First-principles data

Pd2Mg4YSr (space group Amm2, No. 38) was studied in MACE-MPA-0 (machine-learned potential), where its enthalpy of formation equals -0.48 eV/atom.